At the HSE level, NiTi (space group P21/m) (-1% uniaxial strain along [100]) shows a calculated band gap of 0.0 eV. Experiment gives unstrained NiTi (martensite, P21/m) a band gap of 0 eV (metallic, no gap).